Simulation summary

LDA predicts that perovskite-type BaZrO$_{3}$ ((001) film at +3% biaxial strain, space group Ima2, pseudocubic axes a ≤ b, single domain at 0 K and fixed strain) (remark: not checked against measurements; functionals disagree on how polar it is; the cell is polar, so this may be a frozen ferroelectric's response; its symmetry isn't settled) has a mean static permittivity of 186, a static permittivity normal to the film of 36.9, a static permittivity along a of 260, a static permittivity along b of 260 and a static permittivity along c of 36.9. PBEsol predicts that Er-doped m-ZrO$_{2}$ (P21/c), 18.8 cat% Er, with 4.69% compensating O vacancies (stress-free, one quasi-random Zr26Er6O61 cell) has a mean static permittivity (at fixed strain) of 19.4, a lowest principal static permittivity (at fixed strain) of 17.1, a middle principal static permittivity (at fixed strain) of 19.9 and a highest principal static permittivity (at fixed strain) of 21.2. PBEsol predicts that rutile TiO2 with 2 Al for Ti and 1 O vacancy in 8 formula units (lowest arrangement found, (101) film strained 50% of the way to the lattice of SnO2, space group P1, the ideal rutile cell's axes, single domain at 0 K and fixed strain) (remark: the same calculation in r2SCAN+rVV10 missed its lab check; the cell is polar, so this may be a frozen ferroelectric's response; undoped rutile TiO2 comes out much too soft) has a mean static permittivity of 54.6, a static permittivity normal to the film of 77.7, a static permittivity along a of 28.8, a static permittivity along b of 30.6 and a static permittivity along c of 104. PBEsol predicts that orthorhombic Pca2₁ ZrO$_{2}$ ((011) film at -3% biaxial strain) (remark: not checked against measurements) has a mean static permittivity (at fixed strain) of 25.6, a static permittivity normal to the film (at fixed strain) of 27.2, a mean optical permittivity of 5.54, a static permittivity along the long axis a (at fixed strain) of 20.8, a static permittivity along b (at fixed strain) of 27.5 and a static permittivity along the polar axis c (at fixed strain) of 28.3. LDA predicts that the tetragonal (P42/nmc) phase of ZrO$_{2}$ doped with In on 12.5% of cation sites, with 3.12% of the O sites vacant for charge compensation (stress-free, one quasi-random Zr28In4O62 cell) (remark: the same calculation in r2SCAN+rVV10 missed its lab check) has a mean static permittivity (at fixed strain) of 38.1, a lowest principal static permittivity (at fixed strain) of 22.1, a middle principal static permittivity (at fixed strain) of 42.6 and a highest principal static permittivity (at fixed strain) of 49.7. LDA gives perovskite (SrTiO$_{3}$)_4 containing 1 Sr-site La and 1 Ti-site Al (lowest arrangement found, (111) film at +2% biaxial strain, space group P1, pseudocubic axes a ≤ b ≤ c, single domain at 0 K and fixed strain) (remark: the same calculation in r2SCAN+rVV10 missed its lab check; functionals disagree on how polar it is; for one orientation of the dopants; the cell is polar, so this may be a frozen ferroelectric's response; omits the quantum motion that keeps real SrTiO3 non-polar) a mean static permittivity of 162, a static permittivity normal to the film of 122, a static permittivity along a of 154, a static permittivity along b of 258 and a static permittivity along c of 74.8. r2SCAN predicts that m-phase ZrO$_{2}$ (P21/c) containing lanthanum at 12.5% and tantalum at 12.5% of all cations (stress-free, one quasi-random Zr24La4Ta4O64 cell) has a mean static permittivity (at fixed strain) of 23.2, a lowest principal static permittivity (at fixed strain) of 18.2, a middle principal static permittivity (at fixed strain) of 24.5 and a highest principal static permittivity (at fixed strain) of 26.9. r2SCAN gives tetragonal Hf$_{0.5}$Zr$_{0.5}$O$_{2}$ (P42/nmc) with cation sites 6.25% occupied by Y and O sites 1.56% vacant for compensation and 3.12% vacant uncompensated (stress-free, one quasi-random Hf15Zr15Y2O61 cell) (remark: the same calculation in r2SCAN+rVV10 missed its lab check) a mean static permittivity (at fixed strain) of 46.5, a lowest principal static permittivity (at fixed strain) of 21.4, a middle principal static permittivity (at fixed strain) of 51.6 and a highest principal static permittivity (at fixed strain) of 66.6. r2SCAN+rVV10 gives monoclinic (P21/c) Hf0.5Zr0.5O2 with Lu on 6.25% of the cation sites and compensating vacancies on 1.56% of the O sites (clamped to the polar phase's (111) plane at +2% biaxial strain, in its own lowest orientation, one quasi-random Hf15Zr15Lu2O63 cell) (remark: not checked against measurements) a mean static permittivity (at fixed strain) of 19.3, a static permittivity normal to the film (at fixed strain, with its long axis at about 55° to the film's normal, its twofold axis at about 55° to the film's normal and the normal within its obtuse angle) of 19.8, a mean optical permittivity of 4.80, a lowest principal static permittivity (at fixed strain) of 16.6, a middle principal static permittivity (at fixed strain) of 20.2 and a highest principal static permittivity (at fixed strain) of 21.2. LDA gives perovskite CaTiO3 with 1 Sc for Ti and 1 Ta for Ti in 8 formula units (lowest arrangement found, stress-free, space group P1, pseudocubic axes a ≤ b ≤ c, single domain at 0 K and fixed strain) (remark: the same calculation in r2SCAN+rVV10 missed its lab check; the cell is polar, so this may be a frozen ferroelectric's response; r2SCAN+rVV10 overestimates undoped CaTiO3's permittivity) a mean static permittivity of 161, a static permittivity along a of 141, a static permittivity along b of 187 and a static permittivity along c of 155. PBEsol predicts that Sc,P-codoped polar orthorhombic HfO$_{2}$ (Pca2₁) with 9.38% Sc and 9.38% P on the cation sites (stress-free, one quasi-random Hf26Sc3P3O64 cell) has a mean static permittivity (at fixed strain) of 23.0, a static permittivity along the long axis a (at fixed strain) of 20.7, a static permittivity along b (at fixed strain) of 22.5 and a static permittivity along the polar axis c (at fixed strain) of 25.8. r2SCAN predicts that the tetragonal (P42/nmc) phase of HfO$_{2}$ doped with Y on 6.25% of cation sites, with 1.56% of the O sites vacant for charge compensation (clamped to the polar phase's (111) plane at +3% biaxial strain, in its own lowest orientation, one quasi-random Hf30Y2O63 cell) (remark: the same calculation in r2SCAN+rVV10 missed its lab check; the tetragonal cell is distorted, and is tetragonal only on average) has a mean static permittivity (at fixed strain) of 28.8, a static permittivity normal to the film (at fixed strain, with its fourfold axis at about 55° to the film's normal) of 23.6, a lowest principal static permittivity (at fixed strain) of 19.1, a middle principal static permittivity (at fixed strain) of 29.4 and a highest principal static permittivity (at fixed strain) of 38.0. r2SCAN predicts that Sm-doped m-ZrO$_{2}$ (P21/c), 6.25 cat% Sm, with 1.56% compensating O vacancies (stress-free, one quasi-random Zr30Sm2O63 cell) has a mean static permittivity (at fixed strain) of 20.0, a lowest principal static permittivity (at fixed strain) of 17.0, a middle principal static permittivity (at fixed strain) of 20.6 and a highest principal static permittivity (at fixed strain) of 22.5. r2SCAN+rVV10 with PBEsol's Born charges and ε∞ gives perovskite-type LaAlO$_{3}$ ((110) film at 0% biaxial strain, space group R-3c, pseudocubic axes a ≤ b, single domain at 0 K and fixed strain) (remark: not checked against measurements; its symmetry isn't settled) a mean static permittivity of 26.2, a static permittivity normal to the film of 27.0, a static permittivity along a of 26.2, a static permittivity along b of 26.2 and a static permittivity along c of 26.2. PBEsol predicts that monoclinic (P21/c) HfO2 with Ti on 12.5% of the cation sites (stress-free, one quasi-random Hf28Ti4O64 cell) has a mean static permittivity (at fixed strain) of 20.6, a lowest principal static permittivity (at fixed strain) of 16.1, a middle principal static permittivity (at fixed strain) of 21.6 and a highest principal static permittivity (at fixed strain) of 24.0. PBEsol predicts that monoclinic (P21/c) Hf0.5Zr0.5O2 with Ti on 12.5% of the cation sites (clamped to the polar phase's (111) plane at 0% biaxial strain, in its own lowest orientation, one quasi-random Hf14Zr14Ti4O64 cell) (remark: not checked against measurements; the monoclinic phase is strongly distorted) has a mean static permittivity (at fixed strain) of 29.5, a static permittivity normal to the film (at fixed strain, with its long axis at about 55° to the film's normal, its twofold axis at about 55° to the film's normal and the normal within its acute angle) of 26.5, a mean optical permittivity of 5.35, a lowest principal static permittivity (at fixed strain) of 18.6, a middle principal static permittivity (at fixed strain) of 29.7 and a highest principal static permittivity (at fixed strain) of 40.2.